1. rhombohedral TlMg2SbO6 (R3), wavelength: 266, thickness: 1000, diameter: 30, bias: 2, gap: HSE06, bands: semilocal, shift: 0.76: a photodiode's simulation (drift-diffusion from r2SCAN+rVV10 and HSE06, with an input set by hand) (remark: with an input set by hand) photodiode f_3dB 15.47 GHz, quantum efficiency η at λ = 266 nm 100 %, product of 3 dB bandwidth and QE 15.47 GHz, saturation current density J_sat 2379.9 A/cm²
2. orthorhombic NaCuO2 (Cmcm), temperature: 300, mass of: Na, mass: 39.1: Boltzmann equation in the hybrid HSE06, with Na's mass set to 39.1 average κ_L at 300 K (HSE06 BTE, one element's mass modified) 6.72 W/(m K), κ_L along the highest-κ_L direction with one element's mass modified (BTE, HSE06, 300 K) 14.29 W/(m K), lattice thermal conductivity along the least conductive direction at 300 K (BTE, HSE06, atomic mass of one element changed) 2.46 W/(m K), phonon thermal conductivity anisotropy (highest/lowest direction) at 300 K from the Boltzmann equation in HSE06, with mass substitution on one element 5.80, isotopically pure κ_lat at 300 K (orientational average, phonon BTE, HSE06, mass substitution on one element) 6.79 W/(m K), mean relative phonon linewidth at 300 K (BTE, HSE06, one element's mass changed) 3.56 %
3. tetragonal VBO4 (I-4): DFT (PBEsol) optical permittivity ε_opt 3.53, lowest zone-center optical phonon frequency 78 1/cm, highest Γ-point phonon frequency including LO–TO splitting 1133 1/cm, Reststrahlen band width (Re ε < 0) within 770–1250 cm⁻¹ 292 1/cm
4. gamma-NaAsSe2 (Pc): a fit to the RPA's screening (on r2SCAN's bands) reciprocal screening length 1.14 Å⁻¹
5. trigonal SrGa2TiN4 (01-11) (P3121): DFT (r2SCAN) (remark: may be polar) surface energy 1.66 J/m2
6. orthorhombic Pr4BiPdSe3 (001) (Amm2): r2SCAN+rVV10 surface energy 0.71 J/m2
7. IrPS (Pca21): DFT (r2SCAN) shear modulus 137 GPa, Young's modulus (Y) 335 GPa
8. Ag3O (P-31m): r2SCAN+rVV10 formation enthalpy -0.14 eV per atom
9. MnGeO4 (P2/c): DFT (r2SCAN) ρ_calc 5.81 g/cm^3, decomposition energy (negative if stable) 35 meV atom⁻¹, cohesion energy 4.96 eV per atom
10. ZnIn6SbO12 (R-3): DFT (r2SCAN) resistivity ρ at 300 K 31.1 μΩ-cm
11. trigonal SrBi2O6 (P-31m): DFT (r2SCAN) shear modulus 38 GPa, Young's modulus (Y) 98 GPa
12. Ca4Al2Ge2O10(O2) (P1): r2SCAN+rVV10 ρ_calc 4.24 g/cm^3, decomposition energy (negative if stable) 117 meV atom⁻¹, cohesion energy 5.66 eV per atom